According to rev-vdW-DF2//r²SCAN+rVV10, tricarbonyl(trimethylenemethane)ruthenium adsorbed on a full inhibitor layer of butanal (bound by butanal → C4H7O* + ½ H2; 4.0 per nm²) on W (110), bare (1.48 nm² cell) (remark: not checked against measurements) has a molecular adsorption energy (negative if bound) of -0.32 eV.
According to PBE0-D3(BJ)/SMD//B3LYP-D4, the solution-phase Si-Si bond oxidation of Si(SiH3)(OH)2-SiH3 (Si cluster model, oxidizer: H2O2, solvent: water) (3 further explicit waters, etchant at 1 mol/L, multistep oxidation) (remark: this method missed its lab check; the change with temperature is unreliable) has a common logarithm of the transition-state theory (TST) rate per bond per second in 1 molar etchant at 80 °C of -0.4.
According to ωB97M-V//ωB97X-D3(BJ), the gas-phase reaction e + WBr4 → WBr3 + Br⁺ + 2e (remark: not checked against measurements) has a minimum energy thermochemically required for the reaction at 0 K of 14.85 eV.
According to r²SCAN+rVV10 on rescaled r²SCAN geometries, H trapped at a vacancy in Ag (Fm-3m) (vacancies in equilibrium, under 1 bar of H2, if no compound forms) (remark: not checked against measurements) has a log₁₀ solubility of H (H/host atomic ratio) at 100 °C of -20.3, a log₁₀ solubility of H (H/host atomic ratio) at 400 °C of -12.2 and a log₁₀ solubility of H (H/host atomic ratio) at 800 °C of -8.3.
According to HSE06 on r²SCAN geometries, an O atom (bonded to 2 Ga and 1 Zn; 3.08 Å from the defect) at interstitial H (charge -1; as H on metal; nearest metals Zn at 1.6 Å, Zn at 1.9 Å, Ga at 2.2 Å, Ga at 3.0 Å and Ga at 3.1 Å) in amorphous oxide of Ga and Zn in the atomic ratio 1:1 (remark: such values missed their lab check; a learned potential made the glass; usually not the lowest form at this charge) has a ¹⁷O quadrupole coupling constant (C_Q) of 5.19 MHz.
According to r²SCAN-D4//ωB97X-D3(BJ), the reaction SiFClBrI(g) + e⁻ → SiFClBr(g) + I⁻(g) (remark: not checked against measurements) has a minimum energy thermochemically required for the reaction at 0 K of 0.03 eV.
At the r²SCAN+rVV10 on rev-vdW-DF2 geometries level, an ordered monolayer of the amine C4H11N (R-NH2 → RNH2*, R = butyl) on bare (111)-oriented copper surface (5.21 molecules per nm², 2 per cell) (remark: not checked against measurements; not every molecule is bonded to the surface) shows an average reaction energy per adsorbate (uncoated surface and gas as reference, negative = favourable) of -0.93 eV.
According to PBEsol ΔSCF on r²SCAN+rVV10 geometries, a surface C atom (bonded to 5 Ti; level with the surface's top heavy atom; one of 13 alike) of TiC(100) (clean surface) (remark: its lab check passed, but had no case like this) has a BE(C 1s) relative to the Fermi edge with single-line experimental calibration of 281.87 eV and a C 1s BE shift from the substrate signal of -0.21 eV.
At the LAK ΔSCF on r²SCAN geometries level, an O atom (of a hydroxyl; neighbours Zn at 1.97 Å (which has 4 O), In at 2.28 Å (6 O), In at 2.45 Å (6 O); H at 0.992 Å; 0.99 Å from the defect) at interstitial H (charge -1; as a hydroxyl; nearest metals In at 2.6 Å, Zn at 2.6 Å, In at 2.7 Å, In at 2.8 Å and Zn at 2.9 Å) in In-Ga-Zn oxide (amorphous, 10:1:1 metal atomic ratio) (remark: a learned potential made the glass; it may ionize in a larger cell; metals trap two of the electrons, and in HSE06 such forms are almost never as stable as charge +1; without the cell's charged background, about 0.2 eV higher per unit of positive charge) shows an O 1s core-level shift (CLS) from the mean O binding energy in the pristine film of 1.54 eV.
At the PBEsol on HSE06 geometries level, a Co_{Si} center in c-Si (charge -2, spin 3/2, about Td symmetry, nucleus: Si with 4 Si at 2.35 to 2.36 Å, 7.71 Å from the atom with the most spin, mean of 12 alike) (remark: sensitive to the k-mesh; the isotropic part lacks core polarization) shows a ²⁹Si Fermi contact term of -1.99 MHz and an axial component b of the ²⁹Si hyperfine tensor (A∥ = a + 2b) of -0.50 MHz.
At the r²SCAN level, an O atom (bonded to 2 In and 1 Ga; 3.64 Å from the defect) at interstitial H (charge -1; as a hydroxyl; nearest metals In at 2.6 Å, In at 2.8 Å, In at 2.9 Å, Ga at 3.0 Å and In at 3.1 Å) in In-Ga-Zn oxide (amorphous, 2:2:1 metal atomic ratio) (remark: not checked against measurements; a learned potential made the glass; the structure isn't a minimum in HSE06; metals trap two of the electrons, and in HSE06 such forms are almost never as stable as charge +1; includes a lasting rearrangement of the glass; without the cell's charged background, about 0.2 eV higher per unit of positive charge; with the core hole its sign may differ) shows an initial-state O 1s core-level binding energy shift relative to the O average in the defect-free film of -0.11 eV and an O 1s binding energy shift in the initial-state approximation, relative to the same atom without the defect of 0.15 eV.
According to HSE06//r²SCAN+rVV10, initially unmodified, bare monoclinic ZrO2(-111) in which 6.8 O per square nanometre have each given way to 2 F (1.33 nm² cell) has an E_HOMO of the slab (vs. vacuum level) of -9.90 eV and an E_CBM − E_vac of the slab of -4.69 eV.
At the ωB97M-V//r²SCAN+rVV10 level, the reaction O-H* + SiH2(NEt2)2 → O-SiH(NEt2)2* + H2 (SiH2(NEt2)2 = bis(diethylamino)silane) on OH-terminated amorphous SiO2 (4.1 OH nm⁻²) (1.45 nm² cell) (remark: not checked against measurements; one patch of a glass that a learned potential made; the slab has a lower form) shows an adsorbed-product state energy with respect to the isolated reactants of -2.06 eV, an overall reaction energy, separated reactants to separated products of -1.98 eV and a gaseous product desorption energy of 0.08 eV.
According to rev-vdW-DF2, *H2O + *I → *HI + *OH on Mo(110) (remark: this method missed its lab check) has an activation energy relative to the separately adsorbed reactants of 1.25 eV.
At the B2GP-PLYP-D3(BJ)//ωB97X-D3(BJ) level, the gas-phase dissociative ionization e⁻ + AsOF3 → AsF3 + O⁺ + 2 e⁻ (remark: not checked against measurements) shows a minimum energy thermochemically required for the reaction at 0 K of 16.39 eV.
At the PBEsol Born charges level, the cell's unreacted N-H bonds (23, held in place) around the step N-H* + SiH2I2 → N-SiH2I* + HI on β-Si3N4(0001) with 6.0 NH2 and 6.0 NH per nm² (1.5 nm² cell) (remark: not checked against measurements; the product may have lower forms; rough, from few k-points) shows a combined infrared band strength of their stretches following the step, for polarisation normal to the surface of 209 km/mol.
At the rev-vdW-DF2//r²SCAN+rVV10 level, an inhibitor layer of imidazole (bound by imidazole → C3H3N2* + ½ H2) on clean (100)-oriented TiN surface (1.78 nm² cell) (remark: r2SCAN+rVV10 missed its lab check on layers' densities and losses) shows an incremental reaction energy per molecule from 3.9 to 4.5 molecules per nm² of 0.06 eV.
At the ωB97M-V//ωB97X-D3(BJ) level, the gas-phase dissociation SiMe2(SH)⁺ → SiMe2⁺ + SH (remark: not checked against measurements) shows a dissociation energy D_0 of 4.34 eV.
According to ωB97X-D3(BJ), gaseous NHCl⁺ (triplet, cation of: chlorohydridonitrogen) (remark: a ground state's spin is unsure) has a vibrational zero-point energy of 0.330 eV.
According to PBEsol on r²SCAN+rVV10 geometries, rutile TiO2 with 1 Sc for Ti and 1 P for Ti in 8 formula units (lowest arrangement found, stress-free, space group Cm, the ideal rutile cell's axes a ≤ b) (remark: this method missed its lab check) has an optical dielectric constant along the a axis of 6.05, an ε^∞_bb of 6.05 and an electronic (ion-clamped) permittivity along c of 7.41.
According to LDA on r²SCAN+rVV10 geometries, a Pca2_1 ZrO2 (001) slab in vacuum (6 cation layers) (polar axis c, 1×2 cell, with 2 × (OH⁻ added on the positive face and H⁺ added on the negative face), doped with 1 Ti for Zr per 53 Å² cell, dopants in the middle layers) (remark: not checked against measurements) has a solution energy E_sol referenced to rutile-phase TiO2 and monoclinic ZrO2 of 0.306 eV per Ti.
At the r²SCAN+rVV10 level, RuAl (110) surface, bare before adsorption, with 16.0 × 10¹⁴ S atoms/cm² adsorbed (1.00 nm² cell) (remark: a rebuilt layer, which a real surface needn't reach; r2SCAN+rVV10's magnetism here may be an artefact) shows a number of cleaved back bonds in the supercell of 37.
At the r²SCAN+rVV10 level, a slab model of the antipolar orthorhombic Pbca HfO2 (100) surface (free-standing, 6 cation layers) (indexed on a 10.0 × 5.2 × 5.0 Å cell, with 2 HF taken up on each face per 26 Å² cell) (remark: not checked against measurements; sensitive to the arrangement of H; the k-mesh can miss a band edge) shows a bulk-referenced electron affinity (average of the two surfaces) of 3.19 eV.
According to HSE06, a F_{i} center in monoclinic Ga1 In1 O4 Zn1 (P2/m) (with its cations ordered, net spin 3 μB at charge +2 and 2 μB at charge +1, in a metastable form at charge +1) (remark: the same atoms are lower as another defect; the carrier changes its orbital on the way; such barriers missed their lab check, and real ones can be far lower) has a classical activation energy for hole capture at charge +1, from the CC diagram of 0.23 eV.
At the r²SCAN ΔSCF on r²SCAN+rVV10 geometries level, a C atom (in C6H6N; bonded to H and 2 C; one of 5 alike) of the adsorbed product of the step NH2* + aniline → NHPh* + NH3 on GaN(10-10) with one NH2 on each surface Ga atom and one H on each surface N atom (coverage 1.01 per nm²) (remark: not checked against measurements; the product may have lower forms) shows a core-level C 1s binding-energy shift (relative to C bonded to H and 2 C in gaseous aniline, 1.39 and 1.40 Å from its heavy neighbours) of -1.67 eV, an initial-state part of the C 1s shift (relative to C bonded to H and 2 C in gaseous aniline, 1.39 and 1.40 Å from its heavy neighbours) of -0.42 eV and a final-state (screening) part of the C 1s shift (relative to C bonded to H and 2 C in gaseous aniline, 1.39 and 1.40 Å from its heavy neighbours) of -1.25 eV.
According to rev-vdW-DF2 on r²SCAN+rVV10 geometries, one CH4 molecule in amorphous organosilicate dielectric (SiCOH) with a CH2 bridge fraction of 0.25 (model composition Si32C16O48H32) (at one cell's lowest site, centred 2.81 Å from the nearest atom of the undisturbed glass, closest contact H to H 2.49 Å) (remark: not checked against measurements; the glass is a bond-switching model) has an E_sol (vs. free gas, < 0 if bound) of -0.32 eV.
According to r²SCAN, (111) cleavage of cubic Ir (Fm-3m) (cut between atomic planes 2.22 Å apart) has a decohesion stress at 1.4 Å opening without atomic relaxation of 15.0 GPa, a decohesion stress at 1.9 Å opening without atomic relaxation of 6.81 GPa, a decohesion stress at 2.6 Å opening without atomic relaxation of 2.21 GPa and a decohesion stress at 3.6 Å opening without atomic relaxation of 0.46 GPa.
According to r²SCAN, an O atom (bonded to 2 In, 1 Ga and 1 Zn; 3.89 Å from the defect) at interstitial H (charge +1; as a hydroxyl; nearest metals Ga at 2.4 Å, In at 2.6 Å, In at 2.7 Å, In at 2.8 Å and In at 3.1 Å) in In-Ga-Zn oxide (amorphous, 2:1:3 metal atomic ratio) (remark: such values missed their lab check; a learned potential made the glass) has a ¹⁷O quadrupole coupling constant (C_Q) of -2.83 MHz and an electric field gradient asymmetry parameter of 0.75.
According to PBEsol on HSE06 geometries, a F_{i} center in c-In2O3 (charge 0, spin 1/2, about C1 symmetry, nucleus: In with 6 O at 2.11 to 2.24 Å, 4.64 Å from the atom with the most spin) has a NQCC of ¹¹⁵In of 106 MHz and an atomic spin population (Voronoi partitioning) of 0.002 electrons.
According to r²SCAN+rVV10, a shorted thin-film capacitor of wurtzite-structured GaN(0001) with Ti-terminated TiC(111) as top and bottom electrodes (8 cation planes thick, rock-salt TiC strained to fit the film, abrupt single-domain model) (remark: the same calculation in HSE06 missed its lab check; a band edge is near the Fermi level in r2SCAN+rVV10, so carriers may spill into the film; in GaN, electron barriers came out too high and hole barriers too low) has an electron injection barrier at the electrode from which the polarization points away of 0.00 eV, an n-type Schottky barrier with polarisation pointing towards the interface of 0.94 eV, a Φp (P pointing away from the interface) of 2.31 eV and a depth of the valence-band maximum below the electrode Fermi level (P toward the interface) of 1.37 eV.
According to PBEsol, cubic Fe (Im-3m) (in tension along [111], other stresses relaxed) (remark: past the first instability in PBEsol) has a min. Fe-Fe distance at max. stress (neighbors defined at zero strain) of 2.39 Å and a longest Fe–Fe bond length at peak stress (bonds as defined in the unstrained crystal) of 3.14 Å.
At the ωB97M-V/SMD//B3LYP-D4 level, hydrolytic silicon–silicon bond rupture facilitated by ethane-1,2-diamine in a SiH2(SiH3)-SiH3 cluster representing silicon in aqueous medium (3 further explicit waters, etchant at 1 mol/L, associative path) (remark: this method missed its lab check; in ωB97M-V/SMD it lies below a neighboring minimum, so is no barrier from that side) shows a Gibbs free energy of TS3 (H transfer) relative to the separated reactants at 25 °C of 61.9 kJ mol⁻¹.